We ran GGA-PBEsol on CaScAl6 [P4/mmm] and found that its average volume per atom is 18.0 Å^3/atom.
When CuNCO [Cmcm] (external pressure of 8 GPa) is calculated with r2SCAN+D3(BJ), the harmonic mean of the directional hole effective masses is 0.832 m_0.